Within r²SCAN+rVV10, Cs5P2I2 (Cmce) is found to have an average Cs Bader charge of 0.74 e, an average P Bader charge of -1.04 e and an average I Bader charge of -0.80 e.